First-principles data

At the r²SCAN shifted to the HSE06 gap + spin-orbit coupling level, BiCuP$_2$Se$_6$ (P-31c) shows a calculated offset of the absorption onset above the band gap of 0.10 eV, a threshold energy for direct absorption of 10 per micrometer of 1.77 eV, a linear absorption coefficient (direct transitions, 589 nm) of 34 per μm and a theoretical maximum power conversion efficiency of a 0.5 μm thick solar cell from direct absorption of 29.7 %.
According to r²SCAN+rVV10 shifted to the HSE06 gap, KNdTe$_4$ (P4/nbm) (remark: 4f levels left out) has a calculated offset of the absorption onset above the band gap of 1.10 eV, a threshold energy for direct absorption of 10 per micrometer of 2.05 eV, a linear absorption coefficient (direct transitions, 589 nm) of 15 per μm and a theoretical maximum power conversion efficiency of a 0.5 μm thick solar cell from direct absorption of 7.8 %.
According to r²SCAN+rVV10 shifted to the HSE06 gap, K2BaNp2S7 (I4/mmm) has a calculated offset of the absorption onset above the band gap of 0.00 eV, a threshold energy for direct absorption of 10 per micrometer of 1.42 eV, a linear absorption coefficient (direct transitions, 589 nm) of 13 per μm and a theoretical maximum power conversion efficiency of a 0.5 μm thick solar cell from direct absorption of 32.9 %.
At the r²SCAN+rVV10 shifted to the HSE06 gap level, NpCl$_6$ (R-3) shows a calculated offset of the absorption onset above the band gap of 0.04 eV, a threshold energy for direct absorption of 10 per micrometer of 2.74 eV, a linear absorption coefficient (direct transitions, 589 nm) of 0.00 per μm and a theoretical maximum power conversion efficiency of a 0.5 μm thick solar cell from direct absorption of 8.5 %.